DFT results

According to transition-state theory on rev-vdW-DF2//r2SCAN+rVV10, the reaction [C3H3N2]H* + Hf(NMe2)4 → [C3H3N2]Hf(NMe2)3* + HNMe2 (Hf(NMe2)4 = tetrakis(dimethylamido)hafnium) at a full inhibitor layer of imidazole (bound by imidazole + OH* → C3H3N2* + H2O; 3.3 per nm²) on non-crystalline HfO2 with 6.7 surface OH groups per square nanometer (1.19 nm² cell, gas at 10 Pa) (remark: not checked against measurements; one patch of a glass that a learned potential made; with estimated vibrations) has a log10 of the net rate per site in s⁻¹, ignoring competing reactions (150 °C) of 4.1, a log10 of the net rate per site in s⁻¹, ignoring competing reactions (250 °C) of 3.0 and a log10 of the net rate per site in s⁻¹, ignoring competing reactions (350 °C) of 1.9.